sublimation 1/2 Zn2(C7H16NO)2(Et)2(s) → ZnC9H21NO(g) (C7H16NO has SMILES CN(C)CCC(C)(C)[O-]), molecular solid, space group: P21/c, formula units per primitive cell: 2 by rev-vdW-DF2 (remark: this method missed its lab check on differences between like compounds; this functional's sublimation energies depend on the pseudopotentials) => E_sub (no ZPE or thermal corrections) 144.3 kJ/mol, enthalpy change on sublimation at 298 K 140.3 kJ/mol
solid Ti(C6H8N)(NMe2)2Cl (C6H8N has SMILES Cc1ccc(C)[n-]1), molecular crystal, space group P21/c, 4 formula units per primitive cell by rev-vdW-DF2 (remark: this method missed its lab check on differences between like compounds; this functional's sublimation energies depend on the pseudopotentials) => E_sub (no ZPE or thermal corrections) 113.2 kJ/mol, subl. enthalpy (298 K, ΔE_static − 2RT approximation) 108.3 kJ/mol, cohesive energy of the crystal relative to unrelaxed molecules 115.7 kJ/mol, single-molecule energy change on optimisation in vacuo from the solid-state geometry -2.5 kJ/mol
sublimation 1/2 Al2(dmap)2(Me)4(s) → AlC7H18NO(g), molecular crystal (hypothetical), prototype: In analogue, space group: P21/c, f.u. per primitive cell: 4, disorder: approximated by an ordered model by PBE0-D4//rev-vdW-DF2 (remark: the same calculation in rev-vdW-DF2 missed its lab check on differences between like compounds) => E_sub (no ZPE or thermal corrections) 115.0 kJ/mol, subl. enthalpy (298 K, ΔE_static − 2RT approximation) 110.0 kJ/mol
solid Rh(acac)(C2H4)2, molecular solid, space group: Pnma, formula units per primitive cell: 4 by r²SCAN+rVV10//rev-vdW-DF2 (remark: the same calculation in rev-vdW-DF2 missed its lab check on differences between like compounds) => E_sub (no ZPE or thermal corrections) 111.6 kJ/mol, enthalpy change on sublimation at 298 K 106.7 kJ/mol